Computed values

At the r²SCAN on HSE06 geometries level, the (C(Si)–v(Si)) defect complex in 4H-silicon carbide (4H polytype, charge -1, spin 3/2, on the hexagonal site of Si and the quasi-cubic site of Si, about Cs symmetry, nucleus: C with 3 Si at 1.82 to 1.84 Å, 3.41 Å from the atom with the most spin, mean of 2 alike) (remark: in a test radical the isotropic part was over 25% off the all-electron value) shows an isotropic ¹³C hyperfine coupling a of 54.3 MHz and an axial ¹³C hyperfine coupling b (A∥ = a + 2b) of 16.9 MHz.